First-principles data

With LDA on r2SCAN+rVV10 geometries, we obtain for an isolated slab with 6 metal-atom layers built from bulk P21/c HfO₂ in the (1̄11) orientation (bare, doped with 1 Y for Hf and 1 interstitial H per 44 Å² cell, dopants in the outermost cation layer) (remark: not checked against measurements) a solution energy (taking up bixbyite Y2O3 and H2O and giving off monoclinic HfO2) of -1.871 eV per Y and a change on doping in the vacuum-level step (face near the dopants minus far face) of -0.98 eV.